DFT results

Na3HgF6 [R3]
functional: r2SCAN
net magnetization: 0.10 μB/atom

CuF6GaRb [C2, #5]
functional: r2SCAN
net magnetization: 0.11 μB/atom

KFeP [P4/nmm]
functional: r2SCAN+rVV10
net magnetization: 0.00 μB/atom

IrMnZn2 [P4/mmm, #123]
functional: r2SCAN
net magnetization: 0.00 μB/atom